formula  space group  system  method  remark  result
Co2Al5  P6_3/mmc  gallium on the cobalt site (Ga_Co) (12-fold site), substituted fraction x = 1/8  HSE  doubtful: it includes the strain energy of another functional's geometry  substitution energy 2.26 eV
HfZrCN  P4mm  neutral carbon monovacancy (V_C) (next to 5 Hf and 1 Zr), 48-atom supercell, elemental reference states  GGA-PBEsol  -  energy of formation 1.65 eV